| Crystal | Symmetry | Functional | Theoretical min. direct gap [eV] | Theoretical band gap in the presence of spin-orbit coupling [eV] |
|---|---|---|---|---|
| CsK2ScP2O8 | P-3m1, no. 164 | hybrid DFT (HSE06) | 6.28 | 6.14 |